Simulation summary

crystal & system & method & result \\
\hline
α-cristobalite SiO2(101) with 4.9 single silanols per nm² & O atom (in a molecule with no bond to the surface; bonded to H and C; donating an H bond to O) of intact adsorbed EtCOOH, coverage 0.61 per nm² & r2SCAN+rVV10 & bond length O-H 0.99 Å; bond length O-C 1.32 Å; hydrogen-bond length from H to its acceptor (donated to O) 1.71 Å; height above the adsorbate-free surface's top heavy atom 1.4 Å \\
hydroxylated α-Al2O3(0001), with 15.3 bridging OH per nm² & surface O atom (bonded to H and 2 Al, and to Zr of the adsorbate; donating 2 H bonds to O; level with the adsorbate-free surface's top heavy atom; one of 3 alike) beside intact adsorbed ZrBr4, coverage 0.73 per nm² & r2SCAN+rVV10 & bond length O-H 0.99 Å; shortest bond length O-Al 1.90 Å; longest bond length O-Al 2.01 Å; bond length O-Zr (to the adsorbate) 2.28 Å; shortest hydrogen-bond length from H to its acceptor (donated to O) 2.01 Å \\